Computed values

According to r2SCAN, an O atom (bonded to 2 In, 1 Ga and 1 Zn; 3.05 Å from the defect) at an O vacancy (charge +2; the missing O was bonded to 4 In; nearest metals In at 2.0 Å, In at 2.6 Å, In at 2.6 Å, In at 2.7 Å and In at 3.6 Å) in amorphous In-Ga-Zn oxide (In:Ga:Zn = 4:1:1) (remark: such values missed their lab check; a learned potential made the glass; includes a lasting rearrangement of the glass) has a quadrupole coupling C_Q of ¹⁷O of 2.93 MHz and a field-gradient asymmetry η of 0.70.
According to r2SCAN molecular dynamics, one impact of a neutral 25 eV Ar atom on α-cristobalite SiO2(101) with Si–H at a density of 4.9 nm⁻² (incident along the normal, on a line that passes 0.66 Å from H 0.8 Å above the top and 1.16 Å from Si 0.5 Å below the top, slab at 0 K, depths below the host's highest atom, negative above it) (remark: the total energy wasn't well conserved; one trajectory, not a mean) has a kinetic energy of the slab (at 41.8 fs) of 5.16 eV, a kinetic energy of the slab (at 42.9 fs) of 5.25 eV, a kinetic energy of the slab (at 94.3 fs) of 6.83 eV, a kinetic energy of the slab (at 115.3 fs) of 5.36 eV, a kinetic energy of the slab (at 136.3 fs) of 7.12 eV and a kinetic energy of the slab (at 178.3 fs) of 6.13 eV.
According to r2SCAN+rVV10, the reaction Se-Se + CH3OH → Se-OCH3 + H-Se of one molecule with one Se-Se bond in GeSe2 in the amorphous state (mean over 3 typical bonds) (remark: barely checked against measurements; a learned potential made the glass; probably about 0.2 eV too low, to judge by coupled cluster on molecules) has an activation barrier (from the molecule's lowest state beside the bond) of 2.44 eV.
At the r2SCAN on HSE06 geometries level, Y at the Al position paired with Mg at the Al position (YAl–MgAl) in sapphire (alumina) (charge +1, spin 1, about C1 symmetry, nucleus: Al with 6 O at 1.83 to 2.01 Å, 1.88 Å from the atom with the most spin) (remark: the isotropic part lacks core polarization) shows an isotropic ²⁷Al hyperfine coupling a of -11.2 MHz and an axial ²⁷Al hyperfine coupling b (A∥ = a + 2b) of 0.41 MHz.
According to TASK on r2SCAN geometries, Sb-doped Si3Ge (P-4m2, 1.56% of Ge sites substituted, 1.9×10²⁰ cm⁻³) (ordered alloy, periodic array of neutral dopants, at the undoped r2SCAN lattice, no spin-orbit coupling) (remark: not checked against measurements; the sampled k-points may miss some valleys) has a Fermi level above the conduction band edge (undoped host with as many electrons in jellium) of 0.269 eV.
According to PBEsol ΔSCF on r2SCAN+rVV10 geometries, an O atom (bonded to C and Si) of intact adsorbed Si(OEt)4 on clean (-111) face of ZrO2 in the monoclinic phase (coverage 0.75 per nm²) (remark: its lab check passed, but had no case like this) has a core-level O 1s binding energy (from the vacuum level of the adsorbate-free surface, calibrated to one measured line) of 537.26 eV and a core-level O 1s binding-energy shift (relative to the substrate's own line) of 1.92 eV.
At the G0W0@r2SCAN + r2SCAN relaxation energies level, interstitial Pt in HfZrO4 (space group P21) (an ordered alloy) (remark: a lower state may be missing; spin-orbit coupling matters here, and is left out; less sure for a partly filled d or f shell; an unsure finite-size correction; the host's gap may be too narrow; not converged with the cell's size; not checked against measurements) shows a transition level above valence band (+4/+2) of 1.55 eV.
At the r2SCAN level, Ru interstitial migration in titanium (space group P6_3/mmc) (remark: not checked against measurements; activation energies built on it missed their lab check) shows a migration barrier (along [001]) of 0.35 eV and a migration barrier (in all three dimensions) of 0.39 eV.
According to HSE06-D3(BJ)//r2SCAN+rVV10 with a CCSD(T) cluster correction, the etch step (*Ge)GeH2F + HCl(g) → *GeH + GeH2ClF(g) (HCl breaking the last Ge-Ge back bond) on Ge(111), with one H on each top Ge atom (1.25 nm² cell) (remark: not checked against measurements) has an adsorption energy before reaction (negative if bound) of -0.30 eV, a reaction energy (from the separated reactants to the separated products) of -0.05 eV, a reaction energy (from the separated reactants to the adsorbed products, before desorption) of -0.30 eV and a desorption energy of the gaseous product of 0.25 eV.
At the r2SCAN+rVV10 level, polar orthorhombic (Pca21) ZrO2 with La on 6.25% of the cation sites and compensating vacancies on 1.56% of the O sites ((001) film at +1% biaxial strain, one quasi-random Zr30La2O63 cell, lowest unconstrained path found for polarization reversal in 32 formula units) (remark: not checked against measurements) shows a switching barrier of 20.2 meV per formula unit.
At the rev-vdW-DF2//r2SCAN+rVV10 level, Pt(MeCp)Me3 adsorbed on GaN(0001), with NH2 on three in four of the top Ga atoms and NH3 on the rest (coverage 0.95 per nm², intact) (remark: not checked against measurements; the slab has an unscreened polarization field) shows an adsorption energy (negative if bound) of -0.52 eV.
According to r2SCAN+rVV10 on rescaled PBEsol geometries, the solute Ru on the (111) surface of iridium (space group Fm-3m) (unreconstructed, with the B step (close-packed, with a triangular microfacet), on the vicinal (332) surface with terraces 12.5 Å wide, one Ru per 8.1 Å of step, with Ru in place of a top-layer Ir atom in the terrace's middle) (remark: relaxed with another moment than this method's; a lower electronic state may be missing) has a magnetic moment of Ru of 0.0 μB.